DFT results

At the PET-OMAD-S (machine-learned potential) level, Al$_2$O$_3$ (#160) (-3% biaxial strain in the (0001) plane, other dimensions held) shows a lowest optical phonon at the zone centre (negative if imaginary) of 238.0 cm⁻¹.

According to MEAM (force field), L10 FePt has a lowest optical phonon at the zone centre (negative if imaginary) of 172.7 cm⁻¹.

At the PBEsol level, Si3C (R3m) (-1% uniaxial strain along [0001]) shows a lowest optical phonon at the zone centre (negative if imaginary) of 133.4 cm⁻¹.

At the PBEsol level, Co$_3$Fe (#221) (on the lattice of Pt3Fe) shows a lowest optical phonon at the zone centre (negative if imaginary) of 76.90 cm⁻¹.